Computed values

- Ag1 Ru1 Y3 [C2/m], 99Ru Mössbauer spectrum: r2SCAN ruthenium isomer shift referenced to metallic ruthenium 0.14 mm/s, Ru Mössbauer quadrupole coupling constant e²qQ 1.05 mm/s, ruthenium electric field gradient (V_zz) 13.6 ×10²¹ V/m², quadrupole asymmetry parameter for ruthenium 0.71